C6H12F6N2OSi (P21) by r2SCAN+rVV10 shifted to the HSE06 gap => onset of direct absorption at 1 per μm 5.87 eV, computed onset above band gap 0.02 eV, onset of direct absorption at 10 per μm 5.88 eV, direct absorption at 589 nm 0.00 per μm, efficiency of an ideal solar cell 0.5 μm thick by direct absorption 0.0 %
YPd$_2$ (P6/mmm) by r2SCAN => interband ε2 (3 eV) 14, interband ε2 (5 eV) 5.3
LaYCo$_2$Sn$_2$C (Cm) by r2SCAN => mean Bader basin volume (La) 22.0 Å³, mean Bader basin volume (Y) 16.6 Å³, mean Bader basin volume (Co) 16.2 Å³, mean Bader basin volume (Sn) 26.6 Å³, mean Bader basin volume (C) 13.3 Å³
Ta$_4$Nb$_5$V (P4/mmm) by r2SCAN => mean Bader basin volume (Ta) 18.8 Å³, mean Bader basin volume (Nb) 17.6 Å³, mean Bader basin volume (V) 14.1 Å³
Sc$_2$MgNb (Cmmm) by r2SCAN => unscreened plasma energy of free electrons 3.83 eV, least unscreened plasma energy over polarisations 3.23 eV, lowest plasmon 12.77 eV, plasmonic quality −ε1/ε2 at 633 nm 0.21, sunlight absorbed by an opaque piece 39 %, daylight through a 10 nm film 26 %
Rb$_2$Pd$_3$ZrS$_6$ (Fmmm) by HSE06 => computed band gap 2.19 eV
LaScGa$_3$ (Cmcm) by r2SCAN => states at the Fermi level per eV per atom of its element (La 5d) 0.63, states at the Fermi level per eV per atom of its element (La 4f) 0.043, states at the Fermi level per eV per atom of its element (Sc 3d) 0.70, states at the Fermi level per eV per atom of its element (Ga 4s) 0.007, states at the Fermi level per eV per atom of its element (Ga 4p) 0.16
Ba$_3$InN (C2/m) by r2SCAN+rVV10 => elastic constant (C46) -0.6 GPa
NaC$_6$O$_2$Br$_4$ (P2$_1$/c) by r2SCAN+rVV10 => mean Bader charge (Na) 0.90 e, mean Bader charge (C) 0.28 e, mean Bader charge (O) -1.24 e, mean Bader charge (Br) -0.02 e
Ca$_2$Pd$_2$AgAu$_5$ (P4/mbm) by r2SCAN => absorption of a small sphere in water (400 to 700 nm) 26 μm²/μm³, absorption of a small sphere in water (700 to 1350 nm) 5.5 μm²/μm³
Nb$_5$Si$_4$ (P4$_1$2$_1$2) by r2SCAN (remark: metallic, and in good metals electrons carry most of the heat) => bulk over shear modulus 1.97, longitudinal sound speed 6.96 km/s, transverse sound speed 3.83 km/s, mean sound speed 4.27 km/s, Debye temperature 507 K, minimum lattice thermal conductivity 1.3 W/(m K)
Mg$_2$PtGe (P2$_1$/m) by r2SCAN => shear modulus 33.5 GPa, Young's modulus 88.1 GPa, Poisson ratio 0.32, density 7.33 g/cm³, hydrostatic bulk modulus 75.6 GPa, universal anisotropy index 1.5
massicot (PbO) by r2SCAN+rVV10 => elastic constant (C11) 37.6 GPa, elastic constant (C12) 7.3 GPa, elastic constant (C13) 13.4 GPa, elastic constant (C22) 50.1 GPa, elastic constant (C23) 32.8 GPa, elastic constant (C33) 112 GPa
CoV$_2$O$_6$ (P2$_1$/c) by r2SCAN+U => quadrupole coupling size (V) 5.00 MHz, highest NQR line (V) 1.03 MHz
C$_4$H$_5$N$_2$SCl (Cmcm) by r2SCAN+rVV10 => electrons per atom (filled shells, C 2p) 2.5, band centre from the valence band top (filled shells, C 2p) -5.89 eV, electrons per atom (filled shells, H 1s) 0.6, band centre from the valence band top (filled shells, H 1s) -6.89 eV, electrons per atom (filled shells, N 2p) 3.3, band centre from the valence band top (filled shells, N 2p) -6.78 eV
Ba$_2$MgPt$_2$Sn$_3$ (Cm) by r2SCAN => states at the Fermi level 0.39 per eV per atom
Cu$_2$TaGe (P4/mmm) by r2SCAN => interband ε2 (0.5 eV) 14, interband ε2 (0.75 eV) 15, interband ε2 (1 eV) 16, interband ε2 (1.25 eV) 17, interband ε2 (1.5 eV) 16, interband ε2 (2 eV) 16
SrTa$_2$Nb$_2$O$_6$ (P4/mmm) by r2SCAN => resistivity times mean free path along worst axis 26.3 ×10⁻¹⁶ Ω m²
C17H14CoN2O4 (P-1) by r2SCAN+rVV10 => electron mass (at 14° from the normal to the ab plane) 1.2 m_e, electron mass (at 14° from a) 3.3 m_e, electron mass (normal to the ac plane) 38 m_e
LiNbCoGa (F$\bar{4}$3m) by r2SCAN => mean electron mass 3.40 m_e
Ti$_2$VMo (F$\bar{4}$3m) by r2SCAN => site moments (V) 1.32 μB, site moments (Mo) -0.55 μB
Al2 Cl8 Cs1 K1 (R-3) by r2SCAN+rVV10 => nearest neighbours (Al–Cl) 2.14 Å, nearest neighbours (K–Cl) 3.13 Å, nearest neighbours (Cs–Cl) 3.58 Å
Cs$_2$Zn$_3$ScF$_{12}$ (R$\bar{3}$m) by r2SCAN => energy of formation -2.99 eV/atom
La$_2$Pd$_4$Al$_3$Ge (P$\bar{4}$m2) by r2SCAN => plasma frequency 4.06 eV, rms Fermi velocity 4.45 ×10⁵ m/s, resistivity times mean free path 14.3 ×10⁻¹⁶ Ω m², lowest plasma frequency 2.78 eV, highest plasma frequency 4.56 eV, resistivity times mean free path along best axis 11.1 ×10⁻¹⁶ Ω m²